disordered RuO2 layer on Ru(0001), with 3.8 OH per nm² (a model of ruthenium's native oxide), reaction O-H* + Mo(NtBu)2(NMe2)2 → O-Mo(NtBu)2(NMe2)* + HNMe2 (Mo(NtBu)2(NMe2)2 = bis(tert-butylimido)bis(dimethylamido)molybdenum), 1.57 nm² cell, gas at 10 Pa
functional: transition-state theory on optB88-vdW//r²SCAN+rVV10
remark: r2SCAN+rVV10 missed its lab check on sticking probabilities; a lower path may exist; includes a change of the surface's moments; its electronic state is in doubt; one patch of a glass that a learned potential made
Arrhenius activation energy of the reaction from the adsorbed state (250 °C): 0.69 eV
log10 of the rate constant of the reaction from the adsorbed state in s⁻¹ (250 °C): 6.1

TiN(100) (clean surface), reaction [CH3O]* + Mo(CO)6 → [CH3O]Mo(CO)5* + CO at a full inhibitor layer of trimethoxy(propyl)silane (bound by Si(nPr)(OMe)3 → SiC5H13O2* + CH3O*; 1.7 per nm²), 1.78 nm² cell, gas at 10 Pa
functional: transition-state theory on r²SCAN+rVV10
remark: not checked against measurements; an unconfirmed saddle; with estimated vibrations
Arrhenius activation energy of the reaction from the adsorbed state (250 °C): 1.08 eV
log10 of the prefactor of the reaction from the adsorbed state in s⁻¹ (250 °C): 13.1
log10 of the rate constant of the reaction from the adsorbed state in s⁻¹ (250 °C): 2.7
log10 of the reverse rate constant in s⁻¹ (250 °C): 8.8
log10 of the reaction probability per collision (250 °C): -9.9

clean Ir(111), reaction Ru(EtCp)2 → C14H17Ru* + H* (by C-H scission; Ru(EtCp)2 = bis(ethylcyclopentadienyl)ruthenium) at a full inhibitor layer of (dimethylamino)trimethylsilane (bound by SiMe3(NMe2) → SiC5H14N* + ½ H2; 1.9 per nm²), 1.59 nm² cell, gas at 10 Pa
functional: transition-state theory on optB88-vdW//r²SCAN+rVV10
remark: not checked against measurements; with estimated vibrations
Arrhenius activation energy of the reaction from the adsorbed state (250 °C): 1.46 eV
log10 of the rate constant of the reaction from the adsorbed state in s⁻¹ (250 °C): -2.0
log10 of the reverse rate constant in s⁻¹ (250 °C): 6.4
log10 of the reaction probability per collision (250 °C): -11.4

(-111) facet of monoclinic HfO2 bearing 2.3 terminal and 2.3 bridging hydroxyl (OH) groups per square nanometer, reaction Ru(tmm)(CO)3 → Ru(tmm)(CO)2* + CO (Ru(tmm)(CO)3 = tricarbonyl(trimethylenemethane)ruthenium), 1.31 nm² cell, gas at 10 Pa
functional: transition-state theory on HSE06-D3(BJ)//r²SCAN+rVV10
remark: r2SCAN+rVV10 missed its lab check on sticking probabilities
Arrhenius activation energy of the reaction from the adsorbed state (250 °C): 1.52 eV
log10 of the rate constant of the reaction from the adsorbed state in s⁻¹ (250 °C): -1.6
log10 of the reverse rate constant in s⁻¹ (250 °C): 9.1
log10 of the reaction probability per collision (250 °C): -11.6

amorphous SiO2 with 4.1 OH/nm², reaction Co(CO)3(NO) → Co(CO)2(NO)* + CO at a full inhibitor layer of (dimethylamino)trimethylsilane (bound by SiMe3(NMe2) + H* → SiC3H9* + C2H7N; 2.8 per nm²), 1.45 nm² cell, gas at 10 Pa
functional: transition-state theory on r²SCAN+rVV10
remark: not checked against measurements; one patch of a glass that a learned potential made; the slab has a lower form; with estimated vibrations
Arrhenius activation energy of the reaction from the adsorbed state (250 °C): 1.68 eV
log10 of the prefactor of the reaction from the adsorbed state in s⁻¹ (250 °C): 13.6
log10 of the rate constant of the reaction from the adsorbed state in s⁻¹ (250 °C): -2.7
log10 of the reverse rate constant in s⁻¹ (250 °C): 10.9
log10 of the reaction probability per collision (250 °C): -15.9

hydroxylated monoclinic ZrO2(-111), with 4.5 bridging OH per nm², carrying the product of Ru(chd)(CO)3 → Ru(chd)(CO)2* + CO, reaction Ru(chd)(CO)2* + H2 → Ru(chd)(CO)2(H2) (which leaves the surface), 1.33 nm² cell, gas at 10 Pa
functional: transition-state theory on optB88-vdW//r²SCAN+rVV10
remark: not checked against measurements
Arrhenius activation energy of the reaction from the adsorbed state (250 °C): 0.74 eV
log10 of the rate constant of the reaction from the adsorbed state in s⁻¹ (250 °C): 5.3
log10 of the reverse rate constant in s⁻¹ (250 °C): 10.6
Arrhenius activation energy of desorption of the gaseous product (250 °C): 0.64 eV
log10 of the rate constant of desorption of the gaseous product in s⁻¹ (250 °C): 11.5
log10 of the reaction probability per collision (250 °C): -7.6

bare Mo(110), reaction Si(OH)(OtBu)3 → Si(OtBu)3* + OH* (Si(OH)(OtBu)3 = tris(tert-butoxy)(hydroxy)silane) at a full inhibitor layer of (dimethylamino)trimethylsilane (bound by SiMe3(NMe2) → SiC5H14N* + ½ H2; 2.0 per nm²), less one molecule per cell,, 1.54 nm² cell, gas at 10 Pa
functional: transition-state theory on rev-vdW-DF2//r²SCAN+rVV10
remark: not checked against measurements; from a constrained structure, not a true saddle; with estimated vibrations
Arrhenius activation energy of the reaction from the adsorbed state (250 °C): 1.07 eV
log10 of the rate constant of the reaction from the adsorbed state in s⁻¹ (250 °C): 2.7
log10 of the reverse rate constant in s⁻¹ (250 °C): 3.1
log10 of the forward rate per site in s⁻¹, ignoring the reverse reaction (250 °C): -3.0

clean Cu(111), reaction [C2H5S]* + HfCl4 → Cl* + [C2H5S]HfCl3 at a full inhibitor layer of diethyl disulfide (bound by Et2S2 → 2 C2H5S*; 2.7 per nm²), 1.48 nm² cell, gas at 10 Pa
functional: transition-state theory on rev-vdW-DF2//r²SCAN+rVV10
remark: not checked against measurements; from a constrained structure, not a true saddle; the products lie above the transition state; the top may be a constrained point on the way into the layer; with estimated vibrations
Arrhenius activation energy of the reaction from the adsorbed state (250 °C): 0.15 eV
log10 of the rate constant of the reaction from the adsorbed state in s⁻¹ (250 °C): 11.0
log10 of the reaction probability per collision (250 °C): -5.0

NH2/H-terminated Si(100)-(2×1) (one of each per dimer, all NH2 on the same side of the dimer row), reaction N-H* + Ru(tmm)(CO)3 → N-Ru(CO)3(tmm·H)* (Ru(tmm)(CO)3 = tricarbonyl(trimethylenemethane)ruthenium), 1.18 nm² cell, gas at 10 Pa
functional: transition-state theory on rev-vdW-DF2//r²SCAN+rVV10
remark: this method missed its lab check on sticking probabilities; the saddle may be that of another motion; with estimated vibrations
Arrhenius activation energy of the reaction from the adsorbed state (250 °C): 1.04 eV
log10 of the rate constant of the reaction from the adsorbed state in s⁻¹ (250 °C): 1.8
log10 of the reverse rate constant in s⁻¹ (250 °C): 7.7
log10 of the forward rate per site in s⁻¹, ignoring the reverse reaction (250 °C): -7.6

bare W(110), reaction [C4H9S]* + TaCl5 → Cl* + [C4H9S]TaCl4 at a full inhibitor layer of butanethiol (bound by BuSH → C4H9S* + ½ H2; 6.1 per nm²), 1.48 nm² cell, gas at 10 Pa
functional: transition-state theory on optB88-vdW//r²SCAN+rVV10
remark: not checked against measurements; from a constrained structure, not a true saddle; with estimated vibrations
Arrhenius activation energy of the reaction from the adsorbed state (400 °C): 3.96 eV
log10 of the rate constant of the reaction from the adsorbed state in s⁻¹ (400 °C): -17.6
log10 of the reaction probability per collision (400 °C): -29.4

amorphous Si3N4 with 4.3 NH2 and 4.3 NH per nm², reaction N-H* + Cu(hfac)2 → N-Cu(hfac)* + Hhfac (Cu(hfac)2 = bis(hexafluoroacetylacetonato)copper), 2.33 nm² cell, gas at 10 Pa
functional: transition-state theory on rev-vdW-DF2//r²SCAN+rVV10
remark: this method missed its lab check on sticking probabilities; a lower, reacted state exists; an unconfirmed saddle; its edge-sharing tetrahedra may be unusually reactive; one patch of a glass that a learned potential made; the saddle may be that of another motion; the slab has a lower form; with estimated vibrations
Arrhenius activation energy of the reaction from the adsorbed state (250 °C): 1.10 eV
log10 of the rate constant of the reaction from the adsorbed state in s⁻¹ (250 °C): 2.2
log10 of the reverse rate constant in s⁻¹ (250 °C): 9.1
log10 of the reaction probability per collision (250 °C): -4.8

wurtzite CoO(0001) with 5.7 bridging OH per nm² (a model of cobalt's native oxide), carrying the product of O-H* + Mo(NtBu)2(NMe2)2 → O-Mo(NtBu)2(NMe2)* + HNMe2, reaction Mo(NtBu)2(NMe2)* + H2 → MoH(NtBu)(NHtBu)(NMe2)*, 1.40 nm² cell, gas at 10 Pa
functional: transition-state theory on optB88-vdW//r²SCAN+rVV10
remark: not checked against measurements; the reference surface relaxed to a lower form; this method nearly closes the oxide's gap
Arrhenius activation energy of the reaction from the adsorbed state (250 °C): 1.12 eV
log10 of the rate constant of the reaction from the adsorbed state in s⁻¹ (250 °C): -1.1
log10 of the reverse rate constant in s⁻¹ (250 °C): 2.7
log10 of the forward rate per site in s⁻¹, ignoring the reverse reaction (250 °C): -8.1

bare Ru(0001), reaction Hf(NEtMe)4 → C12H31HfN4* + H* (by C-H scission; Hf(NEtMe)4 = tetrakis(ethylmethylamido)hafnium) at a full inhibitor layer of pyridine (bound by pyridine → pyridine*; 2.5 per nm²), 1.57 nm² cell, gas at 10 Pa
functional: transition-state theory on optB88-vdW//r²SCAN+rVV10
remark: not checked against measurements; the inhibitors move aside, over an unknown barrier; with estimated vibrations
Arrhenius activation energy of the reaction from the adsorbed state (250 °C): 0.68 eV
log10 of the rate constant of the reaction from the adsorbed state in s⁻¹ (250 °C): 3.2

amorphous Al2O3 with 7.2 OH per nm², reaction O-H* + InMe3 → O-InMe2* + CH4 (InMe3 = trimethylindium) at a full inhibitor layer of (dimethylamino)trimethylsilane (bound by SiMe3(NMe2) + H* → SiC3H9* + C2H7N; 2.7 per nm²), 1.11 nm² cell, gas at 10 Pa
functional: transition-state theory on HSE06-D3(BJ)//r²SCAN+rVV10
remark: not checked against measurements; from a constrained structure, not a true saddle; one patch of a glass that a learned potential made; the slab has a lower form; with estimated vibrations
Arrhenius activation energy of the reaction from the adsorbed state (250 °C): 1.05 eV
log10 of the rate constant of the reaction from the adsorbed state in s⁻¹ (250 °C): 1.2
log10 of the reverse rate constant in s⁻¹ (250 °C): -10.6
log10 of the reaction probability per collision (250 °C): -8.9

bare NiSi(010), in the setting Pnma, whose b is the shortest axis, reaction RuCp2 → C10H9Ru* + H* (by C-H scission; RuCp2 = bis(cyclopentadienyl)ruthenium), 1.13 nm² cell, gas at 10 Pa
functional: transition-state theory on rev-vdW-DF2//r²SCAN+rVV10
remark: this method missed its lab check on sticking probabilities; a higher saddle may lie on the way; crowded by its periodic images; the adsorbed molecule has a nearly broken bond; the slab has a lower form; with estimated vibrations
Arrhenius activation energy of the reaction from the adsorbed state (250 °C): 1.33 eV
log10 of the rate constant of the reaction from the adsorbed state in s⁻¹ (250 °C): -0.5

bare Co(0001), reaction Ru(EtCp)(NC4H4) → C11H12NRu* + H* (by C-H scission; Ru(EtCp)(NC4H4) = (ethylcyclopentadienyl)(pyrrolyl)ruthenium), 0.84 nm² cell, gas at 10 Pa
functional: transition-state theory on optB88-vdW//r²SCAN+rVV10
remark: r2SCAN+rVV10 missed its lab check on sticking probabilities; a higher saddle may lie on the way; crowded by its periodic images; the adsorbed molecule has a nearly broken bond
Arrhenius activation energy of the reaction from the adsorbed state (250 °C): 1.19 eV
log10 of the rate constant of the reaction from the adsorbed state in s⁻¹ (250 °C): 1.5